{"compound": "CaPd2B", "space_group": "P6222", "method": "r2SCAN", "mean atomic volume [Å3/atom]": 16.2}
{"compound": "Ga2GeAs2", "space_group": "R3m", "method": "r2SCAN", "mean atomic volume [Å3/atom]": 22.8}